WIrNi2Ge2 (space group P4mm) by PBEsol+DMFT → max. long-lived d moment (PM state) 0.073 μB, largest instantaneous d-electron local moment 0.989 μB, mass enhancement m*/m 1.153